HSE06-D3(BJ)//r²SCAN+rVV10 run on a-SiO₂ slab with 4.1 surface OH per nm², reaction [C11H19O2]* + RuO4 → [C11H19O2]O2RuO2* at a full inhibitor layer of 2,2,6,6-tetramethyl-3,5-heptanedione (enol) (bound by Hthd + OH* → C11H19O2* + H2O; 1.4 per nm²), less one molecule per cell,, cell footprint 1.45 nm² (remark: not checked against measurements; an unconfirmed saddle; one patch of a glass that a learned potential made; the slab has a lower form) finished: ΔE‡ relative to the separated reactants = -0.19 eV, activation barrier relative to the adsorbed state = 0.40 eV
optB88-vdW//r²SCAN+rVV10 run on a-Al₂O₃ slab with 7.2 surface OH per nm², reaction O-H* + Mo(NMe2)4 → O-Mo(NMe2)3* + HNMe2 (Mo(NMe2)4 = tetrakis(dimethylamido)molybdenum) at a full inhibitor layer of (dimethylamino)trimethylsilane (bound by SiMe3(NMe2) + H* → SiC3H9* + C2H7N; 2.7 per nm²), less one molecule per cell,, cell footprint 1.11 nm² (remark: not checked against measurements; its electronic state is in doubt; one patch of a glass that a learned potential made; the slab has a lower form) finished: ΔE‡ relative to the separated reactants = 0.00 eV, activation barrier relative to the adsorbed state = 1.18 eV, transition-state destabilization by the inhibitor (positive if raised), inhibited minus uninhibited surface at their respective best sites = 1.23 eV
RPBE//r²SCAN+rVV10 run on clean W(110), reaction C2H5O* + H2 → EtOH + H* at a full inhibitor layer of ethanol (bound by EtOH → C2H5O* + ½ H2; 6.7 per nm²), cell footprint 1.48 nm² (remark: r2SCAN+rVV10 missed its lab check on layers' densities and losses; a barrierless path may exist; the saddle may be that of another motion) finished: ΔE‡ relative to the separated reactants = 0.63 eV, largest barrier from a minimum on the path itself = 1.48 eV
optB88-vdW//r²SCAN+rVV10 run on bare Ru(0001), reaction HfCp(NMe2)3 → C11H22HfN3* + H* (by C-H scission; HfCp(NMe2)3 = (cyclopentadienyl)tris(dimethylamido)hafnium) at a full inhibitor layer of 2,2,6,6-tetramethyl-3,5-heptanedione (enol) (bound by Hthd → C11H19O2* + ½ H2; 1.9 per nm²), less one molecule per cell,, 1.57 nm² cell (remark: not checked against measurements; the inhibitors move aside, over an unknown barrier) finished: ΔE‡ relative to the separated reactants = -1.28 eV, activation barrier relative to the adsorbed state = 0.78 eV, transition-state destabilization by the inhibitor (positive if raised), inhibited minus uninhibited surface at their respective best sites = 0.90 eV, reaction energy before product desorption, relative to the separated reactants = -2.21 eV
rev-vdW-DF2//r²SCAN+rVV10 run on a-Si₃N₄ slab terminated by NH₂ (4.3 nm⁻²) and NH (4.3 nm⁻²), reaction [C5H7O2]* + Mo(NtBu)2(NMe2)2 → NMe2* + [C5H7O2]Mo(NtBu)2(NMe2) (Mo(NtBu)2(NMe2)2 = bis(tert-butylimido)bis(dimethylamido)molybdenum) at a full inhibitor layer of acetylacetone (enol) (bound by Hacac + NH2* → C5H7O2* + NH3; 3.4 per nm²), cell footprint 1.16 nm² (remark: not checked against measurements; from a constrained structure, not a true saddle; its edge-sharing tetrahedra may be unusually reactive; one patch of a glass that a learned potential made; the slab has a lower form) finished: ΔE‡ relative to the separated reactants = 4.92 eV
r²SCAN+rVV10 run on bare Mo(110), reaction Mo(MeCp)(CO)2(NO) → Mo(MeCp)(CO)2(NO)* (between the inhibitors; Mo(MeCp)(CO)2(NO) = dicarbonyl(methylcyclopentadienyl)(nitrosyl)molybdenum) at a full inhibitor layer of (dimethylamino)trimethylsilane (bound by SiMe3(NMe2) → SiC5H14N* + ½ H2; 2.0 per nm²), 1.54 nm² cell (remark: not checked against measurements; the inhibitors move aside, over an unknown barrier; the top may be a constrained point on the way into the layer) finished: ΔE‡ relative to the separated reactants = -0.26 eV, activation barrier relative to the adsorbed state = 0.28 eV